Simulation summary

When hexagonal ordered Si0.5Sn0.5 (P63mc, #186) is calculated with PET-OMat-S (machine-learned potential), the ΔE (vs. P3m1 phase) is 1.41 meV/atom.

When orthorhombic PbHgSe2 (Pnma, #62) is calculated with r2SCAN meta-GGA, the ΔE (vs. P3m1 phase) is -1.72 meV/atom.

We ran r2SCAN meta-GGA on zinc-blende ZnS (F-43m) and found that its ΔE (vs. P3m1 phase) is -0.79 meV/atom.

When zinc-blende SnC is calculated with PET-MAD-S 1.6+D3(BJ) (machine-learned potential), the ΔE (vs. P3m1 phase) is 1.45 meV/atom.